trigonal MgGeZnO3 (#156); DFT-PBEsol; frequency of the lowest Γ-point optical mode (negative values denote imaginary frequencies): -29.34 cm⁻¹
tetragonal In2PSb (#115); vdW-DF-cx; formation energy from the elements: -0.1 eV/atom
Sr2HfTiO6 (Pmm2), +2.25% uniaxial strain along [100]; DFT-PBEsol; maximum first-shell Ti–neighbour separation r_max: 2.203 Å; average Poisson strain: -0.488 %
zinc-blende aluminum arsenide (#216), +1.5% biaxial strain in the (001) plane; GW (G0W0@LDA); computed energy band gap: 1.7 eV; vs measured: unstrained AlAs (F-43m): band gap = 2.16 eV (approximate)
monoclinic In3Sn (#12); DFT-PBEsol (remark: doubtful); total DOS at the Fermi energy: 0.434 states/eV per atom
trigonal MnCrP2 (#164); DFT-PBE; formation energy from the elements: -0.5 eV/atom
K2CaC2O6 (R-3m), +3% biaxial strain in the (0001) plane, other dimensions held; DFT-r2SCAN (remark: doubtful); orientationally averaged effective hole mass (harmonic average): 2.566 m0
TaSi4CGe4 (Imm2); MACE-MPA-0 (machine-learned potential) (remark: without LO-TO splitting); maximum zone-center phonon frequency (no LO-TO splitting): 473 cm⁻¹
cubic TiCoZn2 (#225); DFT-PBEsol; mass per unit volume: 7.745 g cm⁻³; mean NN distance: 2.548 Å; lattice parameter a: 5.884 Å; average distance from the Co site to its 8 nearest neighbors: 2.548 Å
triclinic Mg4Hf2SiGeN8 (#1); DFT-PBEsol; computed minimum direct band gap: 2.897 eV
monoclinic CuIn2Sn2 (#15), -3% uniaxial strain along [010]; DFT-PBE; electronic density of states near the Fermi level (within about 0.2 eV): 0.406 states/eV per atom
hexagonal Mo3ReS8 (#187), at 1.5 GPa; r2SCAN+D3(BJ)-ATM; cell volume per atom: 18 Å³/atom